Calculated properties

Formula	System	Method	Remark	Quadrupole coupling C_Q of ⁶⁷Zn [MHz]	Field-gradient asymmetry η
non-crystalline InGaZnO4 formed by cooling at 270 kelvin per picosecond	Zn atom (bonded to 4 O at 1.93 to 2.07 Å), defect-free, quenched sample 1	r2SCAN	such values missed their lab check; a learned potential made the glass	20.9	0.56